## V3MoS5Se3 [P3m1], on the lattice of W3MoS5Se3
GGA-PBEsol results
magnetization M: 0.21 μ_B/atom

## Sc₃NiAl₅ [No. 189]
GGA-PBEsol results
volume: 17.3 A^3/atom

## Zr6WPt [I4/mmm], -0.8% uniaxial strain along [110]
PET-MAD-S 1.6 (machine-learned potential) results
remark: without LO-TO splitting
ω_max(Γ): 192 cm^-1

## Ta₃HfC₄ [No. 47]
HSE06 hybrid DFT results
ΔEf: -0.84 eV/atom

## Co₂Sn₂Si [No. 164]
MACE-MPA-0 (machine-learned potential) results
volume: 16.9 A^3/atom

## KBeSb [No. 187]
r2SCAN meta-GGA results
me*: 0.45 m0

## GaAl3PAs3 [Cm]
r2SCAN+D3(BJ) results
lowest zone-centre optic mode frequency (negative when imaginary): 73.75 cm^-1
direction-averaged optical dielectric constant: 8.571
isotropically averaged refractive index n(λ → ∞): 2.928

## LiLuSi₂O₆ [No. 148]
GGA-PBEsol results
direction-averaged optical dielectric constant: 3.346
isotropically averaged refractive index n(λ → ∞): 1.829
optical anisotropy Δn (ne − no): 0.130

## ordered Cd₀.₆Zn₀.₄S₀.₂Te₀.₈ [No. 8]
GGA-PBEsol results
me*: 0.07 m0

## RuSbS [P21/c]
GGA-PBEsol results
remark: without LO-TO splitting
ω_max(Γ): 425 cm^-1

## Zr₃NbN₄ [No. 25]
r2SCAN meta-GGA results
ΔEf: -1.73 eV/atom

## BaPtSn3 [I4mm]
HISS+SOC results
volume: 26.5 A^3/atom

## Y2RuNiZn [Imm2]
GGA-PBEsol results
bulk modulus: 106 GPa

## Sr₂PtPd₃ [No. 166]
r2SCAN+SOC results
density of states N(E) averaged over approximately EF ± 0.2 eV: 0.467 states/eV per atom

## Ca₂AgAl₇ [No. 115]
GGA-PBEsol results
C33: 143.0 GPa
C44: 41.43 GPa
Poisson's ratio (Hill): 0.253
polycrystalline longitudinal elastic wave velocity vl: 6.087 km s⁻¹
polycrystalline shear wave velocity: 3.501 km s⁻¹
Debye temperature (elastic): 423.8 K

## ordered Cd₀.₂Hg₀.₄Zn₀.₄S [No. 119]
GGA-PBEsol results
remark: without LO-TO splitting
ω_max(Γ): 302 cm^-1